Calculated properties

| compound | system | method | remark | average polar displacement of Mg along a [Å] | polar displacement parallel to b averaged over magnesium sites [Å] | average polar shift of Mg in the c direction [Å] | ionic dipole moment per unit volume from formal charges [μC/cm2] |
|---|---|---|---|---|---|---|---|
| (B_Mg)_2(N_O)_2 in rock-salt MgO, 16-f.u. cell | lowest arrangement found, stress-free, space group Cc, pseudocubic axes a ≤ b ≤ c | LDA | not checked against measurements; the rock-salt cell is probably only metastable; includes local shifts around the defects | 0.060 | 0.000 | 0.066 | 37.2 |